First-principles data

According to r2SCAN meta-GGA, the (130) surface of Ti₃GaN (Cmcm) has a work function φ of 3.96 eV.
According to r2SCAN+rVV10, the (201) surface of SrLa₃Te₄ (Cmmm) has a work function φ of 2.80 eV.